First-principles data

Calculations on the aluminum adatom on the aluminum-terminated (111) face of C15-phase Al2Lu (unreconstructed, termination with the lowest surface energy) with r2SCAN (remark: this method missed its lab check on pure metals' adatoms; uses lower magnetic states in which it wasn't relaxed) yield a migration barrier of 0.79 eV and an activation energy of diffusion, formation plus migration (stoichiometric crystal at 300 °C) of 1.79 eV.
Calculations on the v_Al defect in Al2Ca in #227 with r2SCAN (remark: this method missed its lab check on diffusion in compounds) yield a migration barrier of 0.87 eV and an activation energy of diffusion, formation plus migration (stoichiometric crystal at 300 °C) of 2.21 eV.